Simulation summary

alpha-Al2O3 [R-3c], Mg on Al's site next to N on O's site, charge 0, spin 1, about C1 symmetry, nucleus: Al with 5 O at 1.83 to 1.96 Å and 1 N at 1.93 Å, 1.93 Å from the atom with the most spin | PBEsol on HSE06 geometries | quadrupole coupling constant C<sub>Q</sub>(²⁷Al): -4.23 MHz | integrated spin magnetization in the atom's Voronoi volume: 0.004 electrons
wurtzite aluminum nitride, zirconium-on-aluminum substitution, charge 0, spin 1/2, about Cs symmetry, nucleus: Al with 4 N at 1.85 to 1.90 Å, 3.2 Å from the atom with the most spin, mean of 2 alike | PBEsol on HSE06 geometries (remark: the sign means little, as η is near 1) | quadrupole coupling constant C<sub>Q</sub>(²⁷Al): 2.18 MHz